Calculations on Sn4AuIn4Ag [#5] with PBE yield a DOS within ~0.2 eV of E_F of 0.473 states/eV per atom.
With Tersoff (force field), we obtain for SiGe [#53] (-1% equibiaxial strain in (001)) a min. optical phonon freq. at Γ (imag. as negative) of 119.3 cm^-1.
With r2SCAN, we obtain for SrTlVO4 [P212121] a maximum site-projected spin moment of 0.000 μB.
With LDA, we obtain for hexagonal close-packed ruthenium (-2.4% equibiaxial strain in (11-20)) a DOS within ~0.2 eV of E_F of 0.733 states/eV per atom, a Fermi velocity averaged over the Fermi surface of 6.985 10⁵ m/s, a strain energy of 38.82 meV atom⁻¹ and an average of the two in-plane principal stresses (tension taken as positive) of -20.18 GPa.
With r2SCAN+D3(BJ), we obtain for W2NbTaSe8 [#25] a V/N of 21.3 Å3/atom.
With r2SCAN, we obtain for V2In4O7 [#164] a maximum site-projected spin moment of 0.000 μB.
Calculations on Sn3CaBa2O9 [#65] with PBEsol (remark: doubtful) yield a harmonic average of the effective mass of holes over crystal directions of 0.977 mₑ.
Calculations on Ga2S2Te [#109] (-2.4% equibiaxial strain in (001)) with PBEsol yield a harmonic average of the effective mass of holes over crystal directions of 0.444 mₑ, a strain energy of 6.580 meV atom⁻¹ and an average of the two in-plane principal stresses (tension taken as positive) of -1.668 GPa.
Calculations on CdMgSe2 [#186] with RPBE+D3 yield a calculated energy gap of 1.46 eV.
With r2SCAN, we obtain for Ta2SnPtSe8 [#156] a DOS within ~0.4 eV of E_F of 0.306 states/eV per atom.
Calculations on cubic CsO4Cl (+1% strain applied along the [110] axis) with GW (G0W0 from PBE) yield a calculated energy gap of 8.52 eV.
Calculations on SnHfS2Se2 [#156] (-3% equibiaxial strain in (0001)) with PBE+D3(BJ) yield a (0001) out-of-plane strain of 1.608 %.
With MACE-MPA-0 (machine-learned potential), we obtain for a sheet of InNbS3 (+0.75% biaxial strain in its plane) a strain energy of 0.543 meV atom⁻¹ and a mean normal membrane stress (tension positive) of 0.481 N/m.
With WC, we obtain for AlCoRuTa [#99] (+0.75% equibiaxial strain in (001)) a DOS within ~0.2 eV of E_F of 0.542 states/eV per atom and a Fermi velocity averaged over the Fermi surface of 3.290 10⁵ m/s.
With r2SCAN+rVV10, we obtain for W3MoS8 [#44] (-3% equibiaxial strain in (010)) a harmonic average of the effective mass of holes over crystal directions of 0.847 mₑ, a strain energy of 33.35 meV atom⁻¹ and an average of the two in-plane principal stresses (tension taken as positive) of -10.25 GPa.
Calculations on WHfLi2Se6 [#146] with optB86b-vdW yield a harmonic average of the effective mass of holes over crystal directions of 0.965 mₑ.